BaSrZrTiO$_{6}$ [#6] / AM05 (remark: doubtful: the cell and its end members may not have kept one structure) / enthalpy of mixing ΔH$_{mix}$ from the Amm2 end members BaSrTi$_{2}$O$_{6}$ and BaSrZr$_{2}$O$_{6}$ 16.15 meV/atom